Q: What does r2SCAN meta-GGA give for the 119Sn Mössbauer parameters of Sn<sub>3</sub>La<sub>5</sub>O in I4/mcm, no. 140?
A: The mean isomer shift against CaSnO3 or SnO2 is 1.88 mm/s.

Task: estimate the r2SCAN meta-GGA result for AlZn<sub>2</sub>Nb<sub>2</sub> in Cmmm, no. 65.
Answer: electrons per atom (filled shells, Nb 4d) 4.6, band centre from the Fermi level (filled shells, Nb 4d) -2.05 eV, electrons per atom (filled shells, Zn 3d) 9.9, band centre from the Fermi level (filled shells, Zn 3d) -7.51 eV, electrons per atom (filled shells, Al 3p) 2.5 and band centre from the Fermi level (filled shells, Al 3p) -3.24 eV

Q: What does r2SCAN meta-GGA give for NpScYO<sub>6</sub> in P-31c, no. 163?
A: The electron mass (in the ab plane) is 18 m_e and the electron mass (along c) is 38 m_e.

Q: What does r²SCAN+U give for Ni<sub>2</sub>Ge<sub>3</sub>O<sub>8</sub> in C2/m, no. 12?
A: The mean spins with what they induce (Ni) is 2 μB.